Calculated properties

[r2SCAN + SOC] CrTi2S6 in C2/m, no. 12: magnetic anisotropy constant = 0.040 MJ/m³, magnetic anisotropy energy = 0.043 meV per magnetic atom, spin magnetisation = 0.16 T